Computed values

trigonal PtSeTe [P3m1, no. 156] was studied in PBEsol (remark: doubtful), where its density of electronic states g(E) within roughly 0.4 eV on either side of the Fermi level equals 0.331 states/eV per atom.

As measured, bulk Al2O3 (α, R-3c) has a band gap of 8.8 eV (direct). Within PBEsol, the (11-20) surface of rhombohedral Al2O3 (aluminium oxide) [R-3, no. 148] (9.6-Å-thick slab) is found to have a calculated minimum vertical band gap of 3.639 eV.

Within PBE+D3(BJ), Ti incorporated on the Nb sublattice (Ti_Nb) in hexagonal MoNbS4 [P-6m2, no. 187] (1/4 substitution) is found to have a density of electronic states g(E) within roughly 0.4 eV on either side of the Fermi level of 0.352 states/eV per atom, a spin polarization near the Fermi level of 2.18 %, a total spin magnetic moment of the cell of 0.634 Bohr magnetons and a largest single-site spin moment (m_max) of 0.152 Bohr magnetons.

Within PBEsol, CaSnO2 [P4mm] is found to have a unit-cell parameter a of 3.922 angstrom, a c lattice constant of 4.547 angstrom, a density ρ of 4.529 g/cc, an average nearest-neighbour interatomic distance of 2.191 angstrom and a mean interatomic distance between calcium and its 4 nearest neighbouring atoms of 2.241 angstrom.

Within r²SCAN+D3(BJ), monoclinic GeS8Sn3 [P2/m, no. 10] is found to have a mean spacing of neighbouring layers of 5.934 angstrom.

orthorhombic O4RuV [Cmmm, no. 65] was studied in LDA, where its unit-cell parameter a equals 6.468 angstrom, its b equals 6.567 angstrom, its c lattice constant equals 2.734 angstrom, its density ρ equals 6.178 g/cc, its average nearest-neighbour interatomic distance equals 1.887 angstrom and its minimum interatomic distance equals 1.872 angstrom.

orthorhombic GePt2Si (100) [Pmma, no. 51] (9.8-Å-thick slab) was studied in SevenNet-l3i5 (machine-learned potential), where its specific surface energy equals 0.7 J/m^2.

The (11-20) surface of NaLi5P2 [P3m1] (8.6 Å film) was studied in LDA, where its calculated minimum vertical band gap equals 0.992 eV.

triclinic GeN4O2Si3 [P1, no. 1] was studied in PBEsol, where its K_0 equals 112 GPa.

Ga incorporated on the Si sublattice (Ga_Si) in beta-carborundum (1/27 substitution) was studied in PBEsol, where its unit-cell parameter a equals 4.379 angstrom, its ⟨d_NN⟩ (dopant site, 4-fold coordination) equals 2.015 angstrom and its ΔV_atom/V_atom equals 0.825 %.

As substituting for Te in TaTe2 [P63/mmc] (1 in 16) was studied in PBE+D3(BJ) (remark: doubtful: the cells may differ in a second way, such as a distortion that only some of them made, so their differences needn't come from the stated change), where its density of electronic states g(E) within roughly 0.4 eV on either side of the Fermi level equals 0.637 states/eV per atom.

BiTaS2Se2 [Cm] was studied in rVV10, where its density of electronic states g(E) within roughly 0.2 eV on either side of the Fermi level equals 0.265 states/eV per atom.

triclinic Al2AsP [P1, no. 1] was studied in RPBE (remark: doubtful), where its electron band mass equals 0.31 m_e.

When AlAs (F-43m) is measured, the electron affinity is 3.5 eV (approximate value). zinc-blende aluminium arsenide (110) (16.2-Å-thick slab) was studied in PBE+D3(BJ), where its CBM depth below vacuum equals 4.3 eV.

A sheet of MgSn3O4 [Pmm2] (2 layers) was studied in PBE+D3(BJ), where its average nearest-neighbour interatomic distance equals 2.105 angstrom, its height difference Δz between the highest and lowest atoms equals 7.100 angstrom and its mean spacing of neighbouring layers equals 4.778 angstrom.

Within PBEsol, a 2D sheet of monoclinic Sb2Sc2SeTe5 [Cm, no. 8] (number of layers: 2) (remark: doubtful) is found to have a CBM depth below vacuum of 4.9 eV.